Simulation summary

ordered In₀.₅Ga₀.₅Te [I4/mcm, no. 140] by PBEsol => energy relative to the I222 structure -45.89 meV/atom